## a-InGaZnO4 model prepared by cooling at 270 K/ps, O atom (bonded to 1 In, 2 Ga and 1 Zn; 2.96 Å from the defect) at interstitial H (charge -1; as H on metal; nearest metals Zn at 1.7 Å, In at 2.0 Å, Zn at 2.1 Å, Ga at 2.7 Å and Ga at 3.4 Å)
LAK on r²SCAN geometries results
remark: such values missed their lab check; a learned potential made the glass; usually not the lowest form at this charge
quadrupole coupling C_Q of ¹⁷O: -3.10 MHz